cubic Laves phase LuAl2 in Fd-3m, cubic, (111) surface, half a layer of Lu termination above Al and, on the other side, half a layer of Lu termination above 3 Al / r²SCAN / average surface energy: 1.58 J/m² / mean tensile surface stress averaged over in-plane directions: 1.6 N/m
Ca2Pt2Cd in Immm, orthorhombic, (101) surface, half a layer of Cd termination above Ca / r²SCAN / surface energy per unit area: 0.98 J/m²